With DFT (PBEsol), we obtain for monoclinic lanthanum yttrium scandium oxide (La3YSc4O12) (#6) a ΔE_mix vs. Pnma LaScO3 and Pnma YScO3 of 7.536 meV per atom.